First-principles data

Task: estimate the PBEsol result for the rock-salt silver(I) chloride (0 0 1) surface (Fm-3m, No. 225) (13.6-Å-thick slab).
Answer: surface energy 0.2 J m⁻²

Q: What does PW91 give for a 2D sheet of Sb2Se2Te (at an in-plane biaxial strain of -1.6%) (remark: doubtful)?
A: The VBM depth below vacuum is 5.0 eV.

Task: estimate the PET-OMat-S (machine-learned potential) result for TiRe2 (P63/mmc, No. 194).
Answer: elastic stiffness c44 32.57 GPa, highest phonon frequency at q = 0 for the cell used in the calculation 274.9 cm-1, Poisson's ratio from the Hill-averaged bulk and shear moduli 0.407, longitudinal sound speed in the polycrystalline material 4.806 km s⁻¹, transverse elastic wave velocity in the polycrystal 1.903 km s⁻¹ and elastic Debye temperature θ_D 252.7 K

Q: What does LDA give for PbSeO3 (lead selenite) (P21/m, No. 11)?
A: The calculated minimum direct energy gap is 2.736 eV.
When it is measured, the band gap is 3.17 eV.

Q: What does PBEsol give for Ga4Al4SiGe3O20 (P1, No. 1) (remark: doubtful: it includes the strain energy of another functional's geometry)?
A: The formation energy from the elements is -2.2 eV atom⁻¹.

Task: estimate the HSE06@PBE result for a (10-10) film of InAs (about 8 Å thick, with N for the outermost As).
Answer: calculated band gap 0.6 eV

Task: estimate the r2SCAN+D4 result for a neutral Li vacancy (site 2 of 2) in Li3PS4 (I-42m) (32-atom cell).
Answer: total magnetic moment per cell 0.992 μ_B and largest atomic spin magnetic moment 0.062 μ_B

Q: What does MACE-MPA-0 (machine-learned potential) give for Na2TaNbO6 (R3, No. 146)?
A: The transverse elastic wave velocity in the polycrystal is 3.220 km s⁻¹ and the elastic Debye temperature θ_D is 461.2 K.